DFT results

At the r²SCAN on HSE06 geometries level, Sc on Hf's site next to interstitial Cu in monoclinic HfO2 (space group P21/c) (charge +1, spin 1/2, about C1 symmetry, nucleus: Cu with 4 O at 1.90 to 1.93 Å, 1 Sc at 2.51 Å and 1 Hf at 2.59 Å, part of the defect and with the most spin) shows a spin-up minus spin-down electron count in the atom's Voronoi cell of 0.577 electrons.

At the PBEsol on HSE06 geometries level, Cl on O's site next to Ga on Zr's site in monoclinic ZrO2 (space group P21/c) (charge -1, spin 1/2, on the O site with 3 Zr at a mean 2.09 Å, about C1 symmetry, nucleus: Zr with 7 O at 2.05 to 2.30 Å, 5.64 Å from the atom with the most spin) (remark: this charge is never the stable one) shows a spin-up minus spin-down electron count in the atom's Voronoi cell of 0.011 electrons.

According to PBEsol on HSE06 geometries, Cr replacing La (Cr_La) in A-La2O3 (charge -2, spin 5/2, about C1 symmetry, nucleus: La with 8 O at 2.35 to 2.92 Å, 5.52 Å from the atom with the most spin) (remark: this charge is never the stable one; the ground state is unsure) has a spin-up minus spin-down electron count in the atom's Voronoi cell of 0.006 electrons.

At the PBEsol on HSE06 geometries level, a Li–B defect pair (Li_i–B_Si) in alpha-quartz SiO2 (space group P3221) (charge -1, spin 1/2, about C1 symmetry, nucleus: Si with 4 O at 1.60 to 1.63 Å, 3.17 Å from the atom with the most spin) (remark: this charge is never the stable one) shows a spin-up minus spin-down electron count in the atom's Voronoi cell of 0.015 electrons.

According to r²SCAN on HSE06 geometries, a B–Al defect pair (B_C–Al_Si) in 4H-SiC (space group P63mc) (4H polytype, charge -1, spin 1/2, on the hexagonal site of Si and the quasi-cubic site of C, about Cs symmetry, nucleus: C with 4 Si at 1.88 to 1.90 Å, 2.99 Å from the atom with the most spin) has a spin-up minus spin-down electron count in the atom's Voronoi cell of 0.039 electrons.

According to DD-PBE0 on HSE06 geometries, a Zn–N defect pair (Zn_Sn–N_O) in cassiterite (SnO2) (charge -2, spin 1/2, about C2v symmetry, nucleus: Zn with 1 N at 2.06 Å and 5 O at 2.06 to 2.14 Å, part of the defect, 2.06 Å from the atom with the most spin) has a spin-up minus spin-down electron count in the atom's Voronoi cell of 0.001 electrons.

According to PBEsol on HSE06 geometries, a Ti–Si defect pair (Ti_Hf–Si_Hf) in HfSiO4 (space group I41/amd) (charge -1, spin 1/2, about Cs symmetry, nucleus: Hf with 8 O at 2.13 to 2.33 Å, 3.47 Å from the atom with the most spin) has a spin-up minus spin-down electron count in the atom's Voronoi cell of 0.005 electrons.

At the PBEsol on HSE06 geometries level, a Zn–N defect pair (Zn_In–N_O) in cubic In2O3 (charge +1, spin 1/2, on the In site with 6 O at a mean 2.19 Å, about C1 symmetry, nucleus: In with 5 O at 2.12 to 2.24 Å and 1 N at 2.29 Å, 2.29 Å from the atom with the most spin) shows a spin-up minus spin-down electron count in the atom's Voronoi cell of 0.000 electrons.

At the PBEsol on HSE06 geometries level, a W–F defect pair (W_Hf–F_O) in ZrHfO4 (space group Pc) (polar orthorhombic phase, Hf and Zr in alternate (001) planes, charge 0, spin 3/2, on the O site with 2 Hf and 1 Zr at a mean 2.11 Å, about C1 symmetry, nucleus: Zr with 7 O at 2.04 to 2.25 Å, 3.35 Å from the atom with the most spin) shows a spin-up minus spin-down electron count in the atom's Voronoi cell of 0.017 electrons.

According to HSE06, Fe replacing Si (Fe_Si) in zinc-blende SiGe (an ordered alloy, charge -2, spin 2, about Td symmetry, nucleus: Ge with 4 Si at 2.39 to 2.40 Å, 9.92 Å from the atom with the most spin, mean of 12 alike) has a spin-up minus spin-down electron count in the atom's Voronoi cell of 0.001 electrons, a N_s↑ − N_s↓ in the atom's PAW sphere of -0.001 electrons and a local p-channel spin population (PAW-sphere projection) of 0.003 electrons.

At the r²SCAN on HSE06 geometries level, Co replacing Ti (Co_Ti) in anatase TiO2 (charge -1, spin 2, about Cs symmetry, nucleus: Ti with 6 O at 1.92 to 1.99 Å, 3.7 Å from the atom with the most spin) shows a spin-up minus spin-down electron count in the atom's Voronoi cell of 0.026 electrons.

According to PBEsol on HSE06 geometries, a N–Al defect pair (N_Ge–Al_Ge) in Ge-I (at the measured lattice, charge -1, spin 1/2, about Cs symmetry, nucleus: Ge with 4 Ge at 2.45 Å, 6.22 Å from the atom with the most spin) (remark: this charge is never the stable one) has a spin-up minus spin-down electron count in the atom's Voronoi cell of 0.018 electrons.

According to PBEsol on HSE06 geometries, a Ge–Ge defect pair (Ge_Si–Ge_Si) in beta-Si3N4 (charge -1, spin 1/2, about C1 symmetry, nucleus: Ge with 4 N at 1.87 to 1.93 Å, part of the defect and with the most spin) (remark: this charge is never the stable one) has a spin-up minus spin-down electron count in the atom's Voronoi cell of 0.310 electrons.

According to PBEsol on HSE06 geometries, Au on Si's site next to interstitial Cr in diamond cubic Si (space group Fd-3m) (charge +1, spin 1, about C3v symmetry, nucleus: Si with 4 Si at 2.36 Å, 6.1 Å from the atom with the most spin, mean of 6 alike) (remark: may be spin-contaminated) has a spin-up minus spin-down electron count in the atom's Voronoi cell of -0.016 electrons.

According to r²SCAN on HSE06 geometries, a vacancy–Mg defect pair (v_N–Mg_Al) in wurtzite AlN (space group P63mc) (charge -1, spin 1/2, about Cs symmetry, nucleus: Al with 3 N at 1.90 Å, with the most spin) has a spin-up minus spin-down electron count in the atom's Voronoi cell of 0.285 electrons.

According to r²SCAN on HSE06 geometries, Te on As's site next to a vacancy of Ga in zinc-blende GaAs (space group F-43m) (charge 0, spin 1, about C3v symmetry, nucleus: Ga with 4 As at 2.45 to 2.46 Å, 4.82 Å from the atom with the most spin, mean of 6 alike) (remark: the ground state is unsure; probably depends on the cell's size) has a spin-up minus spin-down electron count in the atom's Voronoi cell of -0.001 electrons.

At the DD-PBE0 on HSE06 geometries level, Au replacing Ge (Au_Ge) in rutile GeO2 (space group P42/mnm) (charge -1, spin 1, about D2h symmetry, nucleus: Au with 6 O at 2.07 to 2.08 Å, part of the defect and with the most spin) shows a spin-up minus spin-down electron count in the atom's Voronoi cell of 1.049 electrons.

According to r²SCAN on HSE06 geometries, La replacing Zr (La_Zr) in ZrSiO4 (space group I41/amd) (charge +1, spin 1, about C1 symmetry, nucleus: O with 1 Si at 1.66 Å and 2 Zr at 2.20 to 2.30 Å, 2.26 Å from the atom with the most spin) (remark: the defect's images may have set the spin's place) has a spin-up minus spin-down electron count in the atom's Voronoi cell of 0.329 electrons.

At the r²SCAN on HSE06 geometries level, Zn on a lattice site (Zn_C) in C (space group Fd-3m) (charge 0, spin 1, about C2v symmetry, nucleus: C with 3 C at 1.48 to 1.51 Å and 1 Zn at 1.78 Å, 2.94 Å from the atom with the most spin, mean of 2 alike) shows a spin-up minus spin-down electron count in the atom's Voronoi cell of 0.129 electrons.

According to HSE06, Cr on Al's site in α-Al2O3 (space group R-3c) (charge -2, spin 5/2, about C3 symmetry, nucleus: Cr with 3 O at 2.01 Å, part of the defect and with the most spin) has a spin-up minus spin-down electron count in the atom's Voronoi cell of 4.371 electrons, a N_s↑ − N_s↓ in the atom's PAW sphere of 0.041 electrons, a local p-channel spin population (PAW-sphere projection) of 0.058 electrons and a d-projected spin magnetization within the atom's PAW sphere of 4.179 electrons.

At the PBEsol on HSE06 geometries level, an O–Ge defect pair (O_i–Ge_Y) in cubic Y2O3 (charge 0, spin 1/2, on the Y site with 6 O at a mean 2.28 Å, about C1 symmetry, nucleus: Y with 7 O at 2.18 to 2.61 Å, 2.18 Å from the atom with the most spin) (remark: this charge is never the stable one) shows a spin-up minus spin-down electron count in the atom's Voronoi cell of -0.007 electrons.

At the r²SCAN on HSE06 geometries level, a F–Ge defect pair (F_i–Ge_Ga) in α-GaN (charge +1, spin 1/2, about C1 symmetry, nucleus: F with 1 Ga at 1.87 Å, part of the defect, 2.15 Å from the atom with the most spin) (remark: this charge is never the stable one) shows a spin-up minus spin-down electron count in the atom's Voronoi cell of 0.071 electrons.